Computed values

With r²SCAN, we obtain for the (012) surface of Ni4Ge3Si in P21/m (no spin) a surface formation energy of 1.39 J/m2.
Calculations on the (12-1) surface of La3YSc4O12 in Pm with r²SCAN yield a surface formation energy of 1.26 J/m2.
With r²SCAN, we obtain for the (110) face of LiTlPbO$_4$ in #74 a surface formation energy of 0.69 J/m2.
With r²SCAN, we obtain for the (012) surface of Ba2Al3Si in Pmm2 a surface formation energy of 0.75 J/m2.